r2SCAN meta-GGA gives Nd₂Hf₂O₇ pyrochlore a shear modulus of 101 GPa and a Young's modulus E of 256 GPa.
r2SCAN meta-GGA predicts that tetragonal FeRh₂Zn [P4/mmm] has a shear modulus of 96 GPa and a Young's modulus E of 250 GPa.
r2SCAN meta-GGA gives monoclinic BaMg₂GaAlN₄ [P2/m] a shear modulus of 83 GPa and a Young's modulus E of 206 GPa.
r²SCAN+rVV10 predicts that orthorhombic Hf₈InSi₈Sb₄Te₄ [Cmmm] has a shear modulus of 43 GPa and a Young's modulus E of 105 GPa.
DFT-LDA predicts that monoclinic Lu₂Sc₄WN₈ [C2/m] has a shear modulus of 149 GPa and a Young's modulus E of 357 GPa.
r2SCAN meta-GGA predicts that tetragonal Sc₁₆Ge₁₁Te [P4̄] has a shear modulus of 50 GPa and a Young's modulus E of 126 GPa.
r²SCAN+rVV10 predicts that rhombohedral NaNbTe₂ [R3m] has a shear modulus of 34 GPa and a Young's modulus E of 83 GPa.
r2SCAN meta-GGA gives Cr2Ta2S7 [P3] a shear modulus of 42 GPa and a Young's modulus E of 102 GPa.